Computed values

According to r2SCAN meta-GGA, an added Bi atom in a-Al2O3 (q = +1, mean over supercells) (remark: a learned potential made the glass) has a Bader charge of bismuth (Bi) at the saddle point of the diffusion hop of 0.70 e, a M_tot (migration transition state) of 0 μB, a Bi nearest-neighbor distance at the top of the migration barrier of 2.24 angstrom and a strain energy of the glass at the transition state of migration of 6.00 eV.

According to r²SCAN+rVV10, Bi adatom on free-standing 1H-WSe2 monolayer with a WSe_3 vacancy cut from the upper face, one W removed with three of its Se neighbours (as-landed position, atom supplied from below) has a Bader partial charge of bismuth of 0.40 e, a Hirshfeld atomic spin moment, Bi of 0.08 μB, a net spin moment of 1 μB and a shortest Bi–W interatomic distance of 2.84 angstrom.

At the r²SCAN+rVV10 level, free-standing monolayer 1H-MoS2 with a 21.8°, Mo-Mo-bonded 5-7 tilt boundary and one adsorbed Bi atom (at the relaxed adatom position) shows a Bader partial charge of bismuth of 0.91 e, a Hirshfeld atomic spin moment, Bi of 0.00 μB, a net spin moment of 1 μB and a shortest Bi–Mo interatomic distance of 2.86 angstrom.

According to r2SCAN meta-GGA, one Bi interstitial in FSG (SiOF) with 7% F (q = -1, average of the lowest-energy sites of the cells) (remark: the glass is a bond-switching model) has a Bader partial charge of bismuth of 0.06 e and a net spin moment of 1.3 μB.